We ran r2SCAN on Ge(110) contacted by PdCoO₂ and found that its interface energy is -1.53 J/m².
When GaP(001) contacted by ZrC is calculated with r2SCAN, the interface energy is 0.03 J/m².
We ran r2SCAN on α-Ga₂O₃(112̄0) contacted by Ta and found that its interface energy is -4.18 J/m².
We ran r2SCAN on Hf5Sn3 on Ge(110) and found that its interface energy is -0.15 J/m².
When Pt2Ga3 on InAlP2(110) is calculated with r2SCAN, the interface energy is 0.87 J/m².
When Si(110) contacted by GdSi₂, with Cl segregation is calculated with r2SCAN, the interface energy is 0.15 J/m².
When AlN(101̄0) contacted by Ta₅B₆ is calculated with r2SCAN, the interface energy is 2.89 J/m².
We ran r2SCAN on InGaP₂(110) contacted by ZrSi and found that its interface energy is 0.39 J/m².